Calculated properties

[r2SCAN meta-GGA] Re₃Mn (P6₃/mmc, #194): lead of the lowest order, collinear or not, over parallel spins = 46 meV per magnetic atom